| crystal | symmetry | system | method | remark | result |
|---|---|---|---|---|---|
| β-silicon carbide | - | Pb substitutional on Si (PbSi), neutral charge state, defect density 1×10²⁰ cm⁻³ | PBEsol (partly with r2SCAN force constants) + T-matrix and Boltzmann transport | the same calculation in r2SCAN missed its lab check; from a small supercell, whose images affect the defect strongly | mean phonon-defect scattering rate (2 THz) 8.1 ns⁻¹; mean phonon-defect scattering rate (3 THz) 560 ns⁻¹; mean phonon-defect scattering rate (4 THz) 230 ns⁻¹; mean phonon-defect scattering rate (6 THz) 59 ns⁻¹; mean phonon-defect scattering rate (8 THz) 67 ns⁻¹; mean phonon-defect scattering rate (12 THz) 73 ns⁻¹ |
| beta-Ga2O3 | C2/m | Sb on Ga's site, octahedral Ga site, neutral, 1e20 defects/cm³ | PBEsol (partly with r2SCAN force constants) + T-matrix and Boltzmann transport | the same calculation in r2SCAN missed its lab check | mean phonon-defect scattering rate (1.5 THz) 100 ns⁻¹; mean phonon-defect scattering rate (2 THz) 43 ns⁻¹; mean phonon-defect scattering rate (3 THz) 93 ns⁻¹; mean phonon-defect scattering rate (4 THz) 78 ns⁻¹; mean phonon-defect scattering rate (6 THz) 75 ns⁻¹ |